Calculated properties

Compound	Symmetry	System	Method	Remark	Result
bixbyite In₂O₃	Ia3̄	Sn–O defect pair (Sn_In–Oᵢ), in its lowest form at each charge	HSE06 hybrid DFT	the pair may not be bound; the supercell may bias an open shell's anisotropy; not checked against measurements	change in charged-state formation energy at EF = VBM, q = +2, hydrostatic ΔV/V = -1.5% 156 meV; change in charged-state formation energy at EF = VBM, q = +2, hydrostatic ΔV/V = +1.5% -153 meV; strain-induced change in formation energy of the defect in charge state +2 with the Fermi level at the valence band maximum, most favourable orientation, (001) biaxial strain of -2% 204 meV; strain-induced change in formation energy of the defect in charge state +2 with the Fermi level at the valence band maximum, most favourable orientation, (001) biaxial strain of +2% -204 meV; formation energy at -1% strain under [110] uniaxial stress relative to the unstrained crystal, charge state +2, energetically most favourable orientation, Fermi level at the valence band maximum -3 meV; formation energy at +1% strain under [110] uniaxial stress relative to the unstrained crystal, charge state +2, energetically most favourable orientation, Fermi level at the valence band maximum -95 meV
baddeleyite (ZrO₂)	-	Ti–vacancy defect pair (Ti_Zr–V_O), in its lowest form at each charge	HSE06 hybrid DFT	the supercell may bias an open shell's anisotropy; not checked against measurements	change in defect formation energy at -1.5% volumetric strain under hydrostatic deformation, charge state 0 -77 meV; change in defect formation energy at +1.5% volumetric strain under hydrostatic deformation, charge state 0 74 meV; formation enthalpy change of the defect in charge state 0 with -2% equibiaxial strain in the (001) plane -118 meV; formation enthalpy change of the defect in charge state 0 with +2% equibiaxial strain in the (001) plane 45 meV; ΔEf (q = 0) at -1% strain under uniaxial stress along [100] -10 meV; ΔEf (q = 0) at +1% strain under uniaxial stress along [100] 7 meV
diamond-cubic Ge	Fd-3m	C on Ge's site next to N on Ge's site, in its lowest form at each charge	HSE06 hybrid DFT	-	change in charged-state formation energy at EF = VBM, q = -2, hydrostatic ΔV/V = -1.5% -102 meV; change in charged-state formation energy at EF = VBM, q = -2, hydrostatic ΔV/V = +1.5% 79 meV; strain-induced change in formation energy of the defect in charge state -2 with the Fermi level at the valence band maximum, most favourable orientation, (001) biaxial strain of -2% -684 meV; strain-induced change in formation energy of the defect in charge state -2 with the Fermi level at the valence band maximum, most favourable orientation, (001) biaxial strain of +2% -406 meV; formation energy at -1% strain under [110] uniaxial stress relative to the unstrained crystal, charge state -2, energetically most favourable orientation, Fermi level at the valence band maximum -324 meV; formation energy at +1% strain under [110] uniaxial stress relative to the unstrained crystal, charge state -2, energetically most favourable orientation, Fermi level at the valence band maximum -138 meV
4H-SiC	P6₃mc	F–Ge defect pair (F_C–Ge_Si), in its lowest form at each charge	HSE06 hybrid DFT	not checked against measurements	change in charged-state formation energy at EF = VBM, q = +1, hydrostatic ΔV/V = -1.5% 144 meV; change in charged-state formation energy at EF = VBM, q = +1, hydrostatic ΔV/V = +1.5% -145 meV; E_form(ε_biax = -2%) − E_form(ε_biax = 0), (001) plane, q = +1, EF = EV 231 meV; E_form(ε_biax = +2%) − E_form(ε_biax = 0), (001) plane, q = +1, EF = EV -208 meV; formation energy at -1% strain under [100] uniaxial stress relative to the unstrained crystal, charge state +1, energetically most favourable orientation, Fermi level at the valence band maximum -19 meV; formation energy at +1% strain under [100] uniaxial stress relative to the unstrained crystal, charge state +1, energetically most favourable orientation, Fermi level at the valence band maximum -80 meV
polar orthorhombic HfO₂	Pca2₁	Si–Ta defect pair (Si_Hf–Ta_Hf), in its lowest form at each charge	HSE06 hybrid DFT	the supercell may bias an open shell's anisotropy; not checked against measurements	change in charged-state formation energy at EF = VBM, q = -2, hydrostatic ΔV/V = -1.5% 124 meV; change in charged-state formation energy at EF = VBM, q = -2, hydrostatic ΔV/V = +1.5% -128 meV; E_form(ε_biax = -2%) − E_form(ε_biax = 0), (001) plane, q = -2, EF = EV 223 meV; E_form(ε_biax = +2%) − E_form(ε_biax = 0), (001) plane, q = -2, EF = EV -378 meV; change in defect formation energy at -1% strain under uniaxial stress along [100], charge state -2, Fermi level at the VBM -1 meV; change in defect formation energy at +1% strain under uniaxial stress along [100], charge state -2, Fermi level at the VBM -30 meV
GaAs	-	Si–vacancy defect pair (Si_As–V_As), in its lowest form at each charge	HSE06 hybrid DFT	-	change in defect formation energy at -1.5% volumetric strain under hydrostatic deformation, charge state 0 -70 meV; change in defect formation energy at +1.5% volumetric strain under hydrostatic deformation, charge state 0 52 meV; formation energy shift for q = 0 under -2% in-plane biaxial strain on (001), energetically preferred orientation -242 meV; formation energy shift for q = 0 under +2% in-plane biaxial strain on (001), energetically preferred orientation -12 meV; E_form(ε = -1%) − E_form(ε = 0), uniaxial σ ∥ [110], q = 0, lowest-energy orientation -108 meV; E_form(ε = +1%) − E_form(ε = 0), uniaxial σ ∥ [110], q = 0, lowest-energy orientation -16 meV
diamond cubic Si	Fd-3m	Au on Si's site next to N on Si's site, in its lowest form at each charge	HSE06 hybrid DFT	-	change in charged-state formation energy at EF = VBM, q = +1, hydrostatic ΔV/V = -1.5% -179 meV; change in charged-state formation energy at EF = VBM, q = +1, hydrostatic ΔV/V = +1.5% 159 meV; strain-induced change in formation energy of the defect in charge state +1 with the Fermi level at the valence band maximum, most favourable orientation, (001) biaxial strain of -2% -368 meV; strain-induced change in formation energy of the defect in charge state +1 with the Fermi level at the valence band maximum, most favourable orientation, (001) biaxial strain of +2% 301 meV; formation energy at -1% strain under [110] uniaxial stress relative to the unstrained crystal, charge state +1, energetically most favourable orientation, Fermi level at the valence band maximum -119 meV; formation energy at +1% strain under [110] uniaxial stress relative to the unstrained crystal, charge state +1, energetically most favourable orientation, Fermi level at the valence band maximum 28 meV